Simulation summary

Within PBE, HfZrO4 (P21/c, no. 14) (remark: doubtful: it includes the strain energy of another functional's geometry) is found to have an energy per atom referenced to the I41/a structure of -9.73 meV atom⁻¹.